Crystal; Case; Theory; Remark; Result
Si28B24N54C8H10 model of amorphous SiBCN with 8 at.% hydrogen; reaction Si-N + HF → Si-F + H-N of one molecule with one Si-N bond, one representative bond, d(Si–N) = 1.78 Å, forming ∠Si–N–Si = 111° and 122°, attacked Si bound to 4 N, leaving N to 3 Si; PBE0-D3(BJ) on r²SCAN+rVV10 geometries; "the glass is a bond-switching model; this glass's gap and easiest reactions may be those of defects"; "theoretical band gap at Γ of the host cell before the molecule is added 4.30 eV; theoretical zone-centre energy gap of the cell before the neighbouring molecule reacts 4.37 eV; theoretical gamma-point energy gap of the simulation cell at the TS geometry 4.32 eV; theoretical E_g(Γ) of the product cell 4.29 eV"
amorphous phosphosilicate with a 1:8 phosphorus-to-silicon atom ratio (represented by Si32P4O74); reaction Si-O + NH3 → Si-NH2 + H-O of one molecule with one Si-O bond, single site chosen for low TS energy, bond length: 1.65 Å, attacked Si coordination: 4 O, leaving O coordination: 1 P + 1 Si, bond angle at that O: 153°; r²SCAN+rVV10; the glass is a bond-switching model; "theoretical band gap at Γ of the host cell before the molecule is added 5.85 eV; theoretical zone-centre energy gap of the cell before the neighbouring molecule reacts 5.74 eV; theoretical E_g(Γ) of the product cell 4.51 eV"
densified glassy SiO2; reaction Si-O + HF → Si-F + H-O of one molecule with one Si-O bond, representative scissile bond of 1.62 Å, attacked Si center 4-fold coordinated by O, departing O 2-fold by Si with a bond angle of 139°; PBE0-D3(BJ) on r²SCAN+rVV10 geometries; "the glass is a bond-switching model; the attacked bond doesn't fully break"; "theoretical gamma-point energy gap of the simulation cell at the TS geometry 8.21 eV; theoretical E_g(Γ) of the product cell 8.15 eV"
amorphous organosilicate dielectric (SiCOH) averaging 0.67 methyl groups per silicon atom (simulated as Si27C18O45H54); reaction Si-O + HF → Si-F + H-O of one molecule with one Si-O bond, one site picked for a low-lying TS, d(Si–O) = 1.63 Å, ∠Si–O–Si = 134°, attacked Si bound to 3 O + 1 C, leaving O to 2 Si; PBE0-D3(BJ) on r²SCAN+rVV10 geometries; the glass is a bond-switching model; "theoretical band gap at Γ of the host cell before the molecule is added 7.88 eV; theoretical zone-centre energy gap of the cell before the neighbouring molecule reacts 7.84 eV; theoretical E_g(Γ) of the product cell 7.95 eV"
GeS2 in the amorphous state; reaction S-S + HF → S-F + H-S of one molecule with one S-S bond, at one 2.02 Å bond picked for a low product and as typical, with the attacked S bonded to 1 S and 1 Ge, and the leaving S to 1 S and 1 Ge at an angle of 105° to the bond; PBE0-D3(BJ) on r²SCAN+rVV10 geometries; a learned potential made the glass; "theoretical band gap at Γ of the host cell before the molecule is added 3.00 eV; theoretical zone-centre energy gap of the cell before the neighbouring molecule reacts 2.98 eV; theoretical gamma-point energy gap of the simulation cell at the TS geometry 2.98 eV; theoretical E_g(Γ) of the product cell 3.02 eV"
amorphous HfAl2O5; reaction Hf-O + HF → Hf-F + H-O of one molecule with one Hf-O bond, at one 2.07 Å bond picked for a low product, with the attacked Hf bonded to 7 O, and the leaving O to 2 Al and 1 Hf at angles of 103° and 104° to the bond; PBE0-D3(BJ) on r²SCAN+rVV10 geometries; a learned potential made the glass; theoretical band gap at Γ of the host cell before the molecule is added 6.57 eV
a-SiO2 with OH:Si = 1:6 (Si36O75H6 cell); reaction Si-OH + HCl → Si-Cl + H2O of one molecule with one Si-OH bond, at a 1.62 Å scissile bond chosen as representative, where the attacked silicon has 4 O ligands and the leaving oxygen binds 1 H and 1 Si at 115° to the bond; PBE0-D3(BJ) on r²SCAN+rVV10 geometries; "the glass is a bond-switching model; leaves out any barrier to the bond's final parting"; theoretical gamma-point energy gap of the simulation cell at the TS geometry 6.69 eV
hydrogenated amorphous silicon carbide (SiC:H) with 42% H (modelled as Si40C44H60); reaction Si-C + H2 → Si-H + H-C of one molecule with one Si-C bond, at one 2.1 Å bond picked for a low product, with the attacked Si bonded to 4 C, and the leaving C to 4 Si at angles of 98°, 109° and 128° to the bond; PBE0-D3(BJ) on r²SCAN+rVV10 geometries; the glass is a bond-switching model; "theoretical band gap at Γ of the host cell before the molecule is added 4.32 eV; theoretical zone-centre energy gap of the cell before the neighbouring molecule reacts 4.34 eV; theoretical gamma-point energy gap of the simulation cell at the TS geometry 3.67 eV; theoretical E_g(Γ) of the product cell 4.35 eV"
hydrogenated a-Si containing 10 atomic percent hydrogen (represented by H12Si108); reaction Si-H + H2 → Si-H + H2 of one molecule with one Si-H bond, one typical site, bond length 1.5 Å, first shell of attacked Si: H 1.50 Å, Si 2.38 Å, Si 2.39 Å, Si 2.41 Å, first shell of leaving H: 1 Si; PBE0-D3(BJ) on r²SCAN+rVV10 geometries; a learned potential made the glass; "theoretical band gap at Γ of the host cell before the molecule is added 2.23 eV; theoretical zone-centre energy gap of the cell before the neighbouring molecule reacts 2.23 eV; theoretical gamma-point energy gap of the simulation cell at the TS geometry 2.18 eV; theoretical E_g(Γ) of the product cell 2.23 eV"
GeSe2 in the amorphous state; reaction Se-Se + HF → Se-F + H-Se of one molecule with one Se-Se bond, at one 2.41 Å bond picked for a low transition state and for a low product, with the attacked Se bonded to 1 Ge and 1 Se, and the leaving Se to 1 Ge and 1 Se at an angle of 86° to the bond; PBE0-D3(BJ) on r²SCAN+rVV10 geometries; a learned potential made the glass; "theoretical band gap at Γ of the host cell before the molecule is added 2.59 eV; theoretical zone-centre energy gap of the cell before the neighbouring molecule reacts 2.57 eV; theoretical gamma-point energy gap of the simulation cell at the TS geometry 2.54 eV; theoretical E_g(Γ) of the product cell 2.58 eV"
BPSG with an atomic ratio B:P:Si = 3:2:14 (modeled as Si28B6P4O75); reaction B-O + HCl → B-Cl + H-O of one molecule with one B-O bond, for cleavage of one typical 1.38 Å bond between the B under attack (bound to 3 O) and the departing O (bound to 1 B and 1 P, bond angle 142°); PBE0-D3(BJ) on r²SCAN+rVV10 geometries; the glass is a bond-switching model; "theoretical band gap at Γ of the host cell before the molecule is added 7.81 eV; theoretical zone-centre energy gap of the cell before the neighbouring molecule reacts 7.81 eV; theoretical gamma-point energy gap of the simulation cell at the TS geometry 7.41 eV; theoretical E_g(Γ) of the product cell 7.70 eV"
OSG (SiCOH) with one methyl group per Si atom (modeled as Si22C22O33H66); reaction Si-CH3 + HCl → Si-Cl + CH4 of one molecule with one Si-CH3 bond, one representative site, d(Si–C) = 1.84 Å, attacked Si bound to 3 O + 1 C, leaving C to 3 H + 1 Si, ∠Si–C–X = 109°, 112°, 112°; PBE0-D3(BJ) on r²SCAN+rVV10 geometries; the glass is a bond-switching model; "theoretical band gap at Γ of the host cell before the molecule is added 7.60 eV; theoretical zone-centre energy gap of the cell before the neighbouring molecule reacts 7.74 eV; theoretical gamma-point energy gap of the simulation cell at the TS geometry 6.64 eV; theoretical E_g(Γ) of the product cell 7.66 eV"
a-SiCN:H with 21 at.% H (modeled as Si46N32C26H28); reaction Si-C + NH3 → Si-NH2 + H-C of one molecule with one Si-C bond, one representative site, d(Si–C) = 1.9 Å, attacked Si bound to 2 N + 2 C, leaving C to 2 H + 2 Si, ∠Si–C–X = 107°, 110°, 112°; PBE0-D3(BJ) on r²SCAN+rVV10 geometries; "the glass is a bond-switching model; this glass's gap and easiest reactions may be those of defects; the highest of 2 saddles; a higher saddle may lie on the way"; theoretical gamma-point energy gap of the simulation cell at the TS geometry 2.78 eV
a-SiCN:H with 39 at.% H (modeled as Si36N22C28H54); reaction Si-C + HF → Si-F + H-C of one molecule with one Si-C bond, attack at Si bearing 1 H, 1 N and 2 C, on one 1.89 Å bond picked for its low-lying product, the leaving C linked to 1 H and 3 Si at 90°, 110° and 146° to the bond; r²SCAN+rVV10; the glass is a bond-switching model; "theoretical band gap at Γ of the host cell before the molecule is added 3.94 eV; theoretical zone-centre energy gap of the cell before the neighbouring molecule reacts 4.03 eV; theoretical gamma-point energy gap of the simulation cell at the TS geometry 4.15 eV; theoretical E_g(Γ) of the product cell 4.03 eV"
Ta3N5 in the amorphous state; reaction Ta-N + H2O → Ta-OH + H-N of one molecule with one Ta-N bond, for cleavage of one 1.93 Å bond chosen for its low transition- and final-state energies, with attack on Ta bound to 6 N and the leaving N bridging 2 Ta at 145°; PBE0-D3(BJ) on r²SCAN+rVV10 geometries; a learned potential made the glass; "theoretical band gap at Γ of the host cell before the molecule is added 3.08 eV; theoretical zone-centre energy gap of the cell before the neighbouring molecule reacts 3.09 eV"
Y2O3 in the amorphous state; reaction Y-O + HF → Y-F + H-O of one molecule with one Y-O bond, for a single typical 2.21 Å bond, target Y 6-fold coordinated by O, leaving O 4-fold by Y at 94°, 106° and 132° to the bond; PBE0-D3(BJ) on r²SCAN+rVV10 geometries; "a learned potential made the glass; the molecule falls apart with no barrier; the attacked bond doesn't fully break"; theoretical E_g(Γ) of the product cell 6.02 eV
Si40O40N18C10H14 model of amorphous SiOCN with 11 at.% hydrogen; reaction Si-C + H2 → Si-H + H-C of one molecule with one Si-C bond, at one 1.98 Å bond picked for a low transition state, with the attacked Si bonded to 2 O, 1 N and 1 C, and the leaving C to 2 H and 2 Si at angles of 97°, 109° and 140° to the bond; PBE0-D3(BJ) on r²SCAN+rVV10 geometries; the glass is a bond-switching model; "theoretical band gap at Γ of the host cell before the molecule is added 6.46 eV; theoretical zone-centre energy gap of the cell before the neighbouring molecule reacts 6.54 eV; theoretical gamma-point energy gap of the simulation cell at the TS geometry 6.11 eV; theoretical E_g(Γ) of the product cell 6.58 eV"
Hf2Si2O5N2 in the amorphous state; reaction Si-N + H2O → Si-OH + H-N of one molecule with one Si-N bond, cleavage of one typical 1.7 Å bond between the attacked Si (bonded to 2 O, 2 N) and N (bonded to 3 Si, at 122° and 123° to the cleaved bond); PBE0-D3(BJ) on r²SCAN+rVV10 geometries; "a learned potential made the glass; the highest of 2 saddles; the attacked bond doesn't fully break; a higher saddle may lie on the way"; theoretical gamma-point energy gap of the simulation cell at the TS geometry 4.87 eV
HfSiO4 in the amorphous state; reaction Si-O + H2O → Si-OH + H-O of one molecule with one Si-O bond, representative scissile bond of 1.62 Å, attacked Si center 4-fold coordinated by O, departing O 2-fold by Si with a bond angle of 140°; r²SCAN+rVV10; a learned potential made the glass; "theoretical band gap at Γ of the host cell before the molecule is added 4.79 eV; theoretical zone-centre energy gap of the cell before the neighbouring molecule reacts 4.89 eV; theoretical E_g(Γ) of the product cell 4.79 eV"
amorphous HfO2; reaction Hf-O + NH3 → Hf-NH2 + H-O of one molecule with one Hf-O bond, at one 2.2 Å bond picked as typical, with the attacked Hf bonded to 6 O, and the leaving O to 4 Hf at angles of 99°, 102° and 105° to the bond; PBE0-D3(BJ) on r²SCAN+rVV10 geometries; "a learned potential made the glass; the attacked bond doesn't fully break"; "theoretical gamma-point energy gap of the simulation cell at the TS geometry 5.17 eV; theoretical E_g(Γ) of the product cell 6.08 eV"
Zr2Al2O7 in the amorphous state; reaction Zr-O + H2O → Zr-OH + H-O of one molecule with one Zr-O bond, one representative bond, d(Zr–O) = 2.06 Å, forming ∠Zr–O–Zr = 111° and 121°, attacked Zr bound to 8 O, leaving O to 3 Zr; r²SCAN+rVV10; "a learned potential made the glass; the highest of 2 saddles; the attacked bond doesn't fully break; a higher saddle may lie on the way"; theoretical gamma-point energy gap of the simulation cell at the TS geometry 3.84 eV
Si4O5N2 in the amorphous state; reaction Si-N + NH3 → Si-NH2 + H-N of one molecule with one Si-N bond, at one 1.84 Å bond picked for a low transition state and for a low product, with the attacked Si bonded to 3 O and 1 N, and the leaving N to 3 Si at angles of 110° and 142° to the bond; PBE0-D3(BJ) on r²SCAN+rVV10 geometries; a learned potential made the glass; theoretical band gap at Γ of the host cell before the molecule is added 6.07 eV
amorphous Si2N2O; reaction Si-O + HF → Si-F + H-O of one molecule with one Si-O bond, at one 1.62 Å bond picked for a low transition state, with the attacked Si bonded to 2 O and 2 N, and the leaving O to 2 Si at an angle of 94° to the bond; PBE0-D3(BJ) on r²SCAN+rVV10 geometries; a learned potential made the glass; theoretical band gap at Γ of the host cell before the molecule is added 5.38 eV
LaAlO3 in the amorphous state; reaction La-O + NH3 → La-NH2 + H-O of one molecule with one La-O bond, at one 2.37 Å bond picked for a low product, with the attacked La bonded to 6 O, and the leaving O to 4 La at angles of 96°, 115° and 138° to the bond; PBE0-D3(BJ) on r²SCAN+rVV10 geometries; a learned potential made the glass; "theoretical band gap at Γ of the host cell before the molecule is added 6.04 eV; theoretical zone-centre energy gap of the cell before the neighbouring molecule reacts 6.07 eV"
Y2Si2O7 in the amorphous state; reaction Si-O + H2O → Si-OH + H-O of one molecule with one Si-O bond, at a representative 1.62 Å Si–O bond, with the attacked Si coordinated by 4 O, and the leaving O by 1 Si and 2 Y at 96° and 122° to that bond; r²SCAN+rVV10; "a learned potential made the glass; the molecule splits at another bond first; the attacked bond doesn't fully break"; theoretical E_g(Γ) of the product cell 4.89 eV
amorphous Al2O3; reaction Al-O + H2S → Al-SH + H-O of one molecule with one Al-O bond, at one 1.88 Å bond picked for a low transition state and for a low product, with the attacked Al bonded to 5 O, and the leaving O to 3 Al at angles of 94° and 131° to the bond; PBE0-D3(BJ) on r²SCAN+rVV10 geometries; a learned potential made the glass; "theoretical band gap at Γ of the host cell before the molecule is added 6.23 eV; theoretical zone-centre energy gap of the cell before the neighbouring molecule reacts 6.26 eV"
hydrogen-free silicon oxycarbide glass with 9 atomic percent carbon (simulated as Si42C10O64); reaction Si-O + HF → Si-F + H-O of one molecule with one Si-O bond, for one representative 1.6 Å Si–O bond, attacked Si coordinated by 3 O and 1 C, leaving O by 2 Si, Si–O–Si angle 131°; PBE0-D3(BJ) on r²SCAN+rVV10 geometries; the glass is a bond-switching model; "theoretical band gap at Γ of the host cell before the molecule is added 6.71 eV; theoretical zone-centre energy gap of the cell before the neighbouring molecule reacts 6.71 eV"
amorphous ZrSiO4; reaction Si-O + H2O → Si-OH + H-O of one molecule with one Si-O bond, at one 1.64 Å bond picked as typical, with the attacked Si bonded to 4 O, and the leaving O to 1 Si and 2 Zr at angles of 113° and 132° to the bond; PBE0-D3(BJ) on r²SCAN+rVV10 geometries; "a learned potential made the glass; the highest of 3 saddles; the H passes by way of another atom; a higher saddle may lie on the way"; theoretical gamma-point energy gap of the simulation cell at the TS geometry 6.31 eV
amorphous SiN:H network in which H makes up 20% of the atoms (Si44N62H26 cell); reaction Si-N + H2 → Si-H + H-N of one molecule with one Si-N bond, one representative bond, d(Si–N) = 1.71 Å, forming ∠Si–N–Si = 117° and 126°, attacked Si bound to 4 N, leaving N to 3 Si; PBE0-D3(BJ) on r²SCAN+rVV10 geometries; the glass is a bond-switching model; "theoretical band gap at Γ of the host cell before the molecule is added 6.01 eV; theoretical zone-centre energy gap of the cell before the neighbouring molecule reacts 6.04 eV"
organosilicate glass (SiCOH) with 25% of its bridges as Si-CH2-Si (Si32C16O48H32 model); reaction Si-O + H2O → Si-OH + H-O of one molecule with one Si-O bond, one bond selected for low E_product, r = 1.62 Å, θ(Si–O–Si) = 162°, nearest neighbors of attacked Si: 4 O, of leaving O: 2 Si; PBE0-D3(BJ) on r²SCAN+rVV10 geometries; the glass is a bond-switching model; "theoretical band gap at Γ of the host cell before the molecule is added 7.01 eV; theoretical zone-centre energy gap of the cell before the neighbouring molecule reacts 7.02 eV; theoretical gamma-point energy gap of the simulation cell at the TS geometry 7.00 eV; theoretical E_g(Γ) of the product cell 7.02 eV"
SrTiO3 in the amorphous state; reaction Sr-O + H2O → Sr-OH + H-O of one molecule with one Sr-O bond, one representative site: d(Sr–O) = 2.65 Å, attacked Sr neighbors 7 O, leaving O neighbors 1 Ti + 3 Sr, ∠Sr–O–X = 101°, 116°, 125° from this bond; PBE0-D3(BJ) on r²SCAN+rVV10 geometries; "a learned potential made the glass; a higher saddle may lie on the way"; theoretical gamma-point energy gap of the simulation cell at the TS geometry 5.24 eV
Na2Si2O5 in the amorphous state; reaction Si-O + H2O → Si-OH + H-O of one molecule with one Si-O bond, at a representative 1.63 Å Si–O bond, with the attacked Si coordinated by 4 O, and the leaving O by 2 Si and 1 Na at 117° and 122° to that bond; PBE0-D3(BJ) on r²SCAN+rVV10 geometries; "a learned potential made the glass; the highest of 2 saddles; a higher saddle may lie on the way"; theoretical gamma-point energy gap of the simulation cell at the TS geometry 5.85 eV